First-principles data

| crystal | space group | case | measured | functional | remark | surface energy [J/m2] |
|---|---|---|---|---|---|---|
| GeMnSn(100) | P4/nmm, no. 129 | d<sub>slab</sub> = 4.3 Å | - | GGA-PBE | not the ground state | 0.7 |
| α-lithium aluminate(11-20) | - | d<sub>slab</sub> = 4.2 Å | - | SevenNet-l3i5 (machine-learned potential) | - | 2.1 |
| beta-cobalt(110) | - | d<sub>slab</sub> = 7.4 Å | Co (Fm-3m): mean surface energy 2.282 J/m² (high temperature, near melting point) | PET-OMat-S (machine-learned potential) | - | 2.5 |
| InN<sub>5</sub>Sc<sub>4</sub>(010) | Immm, no. 71 | d<sub>slab</sub> = 9.0 Å | - | r²SCAN | - | 1.2 |
| CSi3 | R3m | (11-20) surface, 8.3 Å film | - | PET-OMAD-S (machine-learned potential) | - | 1.0 |
| Al<sub>9</sub>Pt<sub>2</sub>(001) | P2<sub>1</sub>/c, no. 14 | d<sub>slab</sub> = 4.4 Å | - | WC | doubtful: it includes the strain energy of another functional's geometry | 1.6 |
| fcc calcium(110) | Fm-3m, no. 225 | d<sub>slab</sub> = 17.4 Å | - | GGA-PBEsol | - | 0.6 |
| lautite (AsCuS) | Pnma, no. 62 | (100) facet, d<sub>slab</sub> = 22.5 Å | - | r2SCAN+SOC | doubtful: it includes the strain energy of another functional's geometry | 0.5 |
| CdMgS<sub>2</sub>(110) | P4/mmm, no. 123 | d<sub>slab</sub> = 15.9 Å | - | GGA-PBE | doubtful: it includes the strain energy of another functional's geometry | 0.3 |
| Fe<sub>2</sub>Mn(001) | Fmmm, no. 69 | d<sub>slab</sub> = 18.1 Å | - | MEAM (force field) | - | 2.3 |
| rock salt rubidium hydride(110) | Fm-3m, no. 225 | d<sub>slab</sub> = 10.5 Å | - | r2SCAN+rVV10 | doubtful: it includes the strain energy of another functional's geometry | 0.3 |
| TiP-type HfAs | P63/mmc | (11-20) surface, 5.6 Å film | - | MACE-MPA-0 (machine-learned potential) | - | 1.4 |